Computed values

HSE06 gives ScNb2O6 [P2_1/c] a computed least direct gap of 1.61 eV and a computed band gap with spin-orbit coupling of 1.56 eV.

PBEsol predicts that NaNiAsO4 [R-3] has a computed least direct gap of 1.44 eV.

HSE06 predicts that Ba2ZnO3 [C2/c] has a computed least direct gap of 4.48 eV and a computed band gap with spin-orbit coupling of 4.46 eV.

HSE06 predicts that ZnIn2SnP4 [I-42m] has a computed least direct gap of 1.52 eV.

HSE06 predicts that CoSb2-type iridium pernitride has a computed least direct gap of 1.75 eV and a computed band gap with spin-orbit coupling of 1.10 eV.

HSE06 gives Li3Mg5PbBi3 [R3m] a computed least direct gap of 0.60 eV and a computed band gap with spin-orbit coupling of 0.10 eV.

HSE06 predicts that Cr2SiO4 [Fddd] has a computed least direct gap of 3.98 eV, a density of 4.18 g/cm³ and an energy above competing phases of 49 meV/atom.

HSE06 predicts that BiRhSe [P2_13] has a computed least direct gap of 1.02 eV.